Simulation summary

Formula  System  Method  Remark  C_Q(¹⁷O) [MHz]  Asymmetry ηQ of the quadrupole coupling tensor
low-density a-InGaZnO₄ model with ρ = 5.53 g·cm⁻³  O atom (bonded to 1 In and 2 Ga; 3.35 Å from the defect) at an O vacancy holding one H (charge -1; as H on metal; the missing O was bonded to 2 In and 1 Zn; nearest metals Zn at 1.7 Å, In at 1.7 Å, In at 2.3 Å, Zn at 3.2 Å and In at 3.3 Å)  r²SCAN  such values missed their lab check; a learned potential made the glass; metals trap two of the electrons, and in HSE06 such forms are almost never as stable as charge +1  3.81  0.23